Computed values

When a periodically ordered alloy containing 1 Te_Si per 16 Si lattice sites in Si (No. 227) (neutral Si15Te cell of symmetry R3m) is calculated with RPBE (remark: a metastable form, as the cell has a lower one with no load), the average lattice parameter a referred to the host unit cell is 5.556 angstrom, the average cell angle ⟨α⟩ in the parent-cell basis is 89.41 degrees, the mean lattice angle β of the host cell is 89.41 degrees and the mean interaxial angle γ of the host cell is 89.41 degrees. We ran r2SCAN on r2SCAN+rVV10 geometries on a surface Ti atom (bonded to H and 5 N; 0.1 Å above the adsorbate-free surface's top heavy atom) beside the adsorbed product of the step MeOH → OMe* + H* (MeOH dissociates at a bond to H) on bare (100) face of TiN (coverage 0.86 per nm²) (remark: the program warned about the relaxation's electronic state; the product may have lower forms) and found that its ground-state partial charge on Ti from Bader analysis is 1.89 e and its net Bader charge of the core-ionized titanium atom, core-hole charge included is 1.50 e. We ran r2SCAN ΔSCF on r2SCAN+rVV10 geometries on a surface W atom (bonded to 10 W, and to Si and Cl of the adsorbate; 0.1 Å above the adsorbate-free surface's top heavy atom) beside reacted SiH3Cl (split into SiH3 (on W) and Cl (on W)) on clean W(110) (coverage 0.88 per nm²) (remark: its lab check passed, but had no case like this; other products may be lower) and found that its E_B(W 4f7/2) (E_F = 0, calibrated to one experimental line) is 31.22 eV, its W 4f7/2 core-level shift with respect to the substrate line is -0.17 eV, its initial-state part of BE(W 4f7/2) − BE(substrate W 4f7/2) is -0.05 eV and its core-hole screening contribution to the W 4f7/2 BE shift relative to the substrate signal is -0.12 eV. When Se incorporated on the O sublattice in monoclinic HfO2 (charge +3, spin 1/2, on the O site with 3 Hf at a mean 2.08 Å, about C1 symmetry, nucleus: O with 3 Hf at 2.07 to 2.16 Å, 2.53 Å from the atom with the most spin) is calculated with r2SCAN on HSE06 geometries (remark: this charge is never the stable one), the ¹⁷O quadrupolar coupling constant C_Q is 1.55 MHz and the atomic spin population (Voronoi partitioning) is 0.117 electrons. We ran transition-state theory with Eckart tunneling on PBE0-D3(BJ)//ωB97X-D3(BJ) on the gas-phase ligand exchange MoH2(EtCp)2 + SiH3N(CH3)2 → MoH(N(CH3)2)(EtCp)2 + SiH4 (remark: not checked against measurements; part of the path wasn't followed, so the barrier may be higher) and found that its log10(k_∞/cm³ molecule⁻¹ s⁻¹) at 100 °C is -47.1, its log10(k_∞/cm³ molecule⁻¹ s⁻¹) at 200 °C is -40.8, its log10(k_∞/cm³ molecule⁻¹ s⁻¹) at 300 °C is -36.7 and its log10(k_∞/cm³ molecule⁻¹ s⁻¹) at 400 °C is -33.8. When Y incorporated on the Hf sublattice paired with antisite Si on the Hf sublattice in hafnon (HfSiO4) (charge 0, spin 1/2, about Cs symmetry, nucleus: Y with 8 O at 2.20 to 2.50 Å, part of the defect, 2.5 Å from the atom with the most spin) is calculated with HSE (remark: a lower, rearranged state exists; the isotropic part lacks core polarization), the ⁸⁹Y hyperfine A-tensor eigenvalue of smallest magnitude is 2.67 MHz, the intermediate-magnitude principal value of the ⁸⁹Y hyperfine tensor is 2.84 MHz and the largest-magnitude principal value of the ⁸⁹Y hyperfine tensor is 2.91 MHz. We ran r2SCAN-D4/SMD//B3LYP-D4 on the aqueous cleavage of the Si-Ge bond of Si(GeH3)3-GeH3 (a cluster model of SiGe) by OH⁻ with N(CH3)4⁺ (3 further explicit waters, etchant at 1 mol/L, its parts already together, associative path) (remark: this method missed its lab check) and found that its complexation free energy at 25 °C (reactant complex minus separated reactants) is 30.7 kJ/mol, its Gibbs free energy change at 25 °C from the separated reactants to transition state 1 (Si-O bond-forming step) is 50.7 kJ/mol, its Gibbs energy change from the separated reactants to the first intermediate (adduct) at 25 °C is 39.8 kJ/mol, its ΔG(IM2) relative to isolated reactants (bond cleaved, new group on central atom, T = 25 °C) is 27.6 kJ/mol, its Gibbs free energy of TS3 (H transfer) relative to the separated reactants at 25 °C is 23.4 kJ/mol and its Gibbs free energy change from the separated reactants to the product complex at 25 °C is -39.2 kJ/mol. We ran HSE06 on r2SCAN geometries on an O atom (of a hydroxyl; neighbours In at 2.14 Å (which has 6 O), In at 2.20 Å (5 O), In at 2.39 Å (6 O); H at 0.974 Å; 0.97 Å from the defect) at an O vacancy holding two H (charge +2; as one H on metal and a hydroxyl; the missing O was bonded to 2 In and 1 Ga; nearest metals Ga at 1.8 Å, In at 2.0 Å, In at 2.3 Å, In at 3.2 Å and In at 3.5 Å) in a-InGaZnO (In:Ga:Zn = 10:1:1) (remark: such values missed their lab check; a learned potential made the glass) and found that its C_Q (e²qQ/h) of ¹⁷O is -6.05 MHz and its quadrupolar asymmetry parameter η_Q is 0.64.